Simulation summary

| Compound | System | Functional | Remark | NQCC C_Q for ¹⁷O [MHz] | Asymmetry parameter η of the electric field gradient tensor |
|---|---|---|---|---|---|
| amorphous InGaZnO4 (cooled at 270 K/ps) | O atom (bonded to 2 In and 2 Zn; 3.88 Å from the defect) at interstitial H (charge -1; as a hydroxyl; nearest metals In at 2.5 Å, In at 2.5 Å, In at 2.8 Å, Zn at 2.8 Å and In at 3.0 Å) | DFT-r2SCAN | such values missed their lab check; a learned potential made the glass; metals trap two of the electrons, and in HSE06 such forms are almost never as stable as charge +1 | 3.57 | 0.74 |